Formula & Space group & Case & Theory & Volume [Å³ per atom] \\
\hline
Y3Ru2Zn4 & C2/m, No. 12 & (001) plane strained biaxially by +2% & r2SCAN meta-GGA & 19.8 \\